Computed values

At the r²SCAN level, the strontium copper sulfide SrCu2S2 in P-3m1 shows a softest optical mode frequency at q = 0 (negative if unstable) of 63.41 1/cm.
At the HSE level, the yttrium lutetium bismuth oxide YLuBiO2 in I4mm shows a formation energy per atom of -2.81 eV atom⁻¹.
At the PET-OMAD-S (machine-learned potential) level, Sc4AsN3 in Pm-3m (remark: doubtful: the cell and its end members may not have kept one structure) shows a formation energy referenced to the Fm-3m phases of ScN and ScAs of 494.4 meV per atom.
At the r²SCAN level, the tungsten vanadium carbide W3VC4 in Pmm2 shows an electrical resistivity at 300 K of 26.8 μΩ-cm.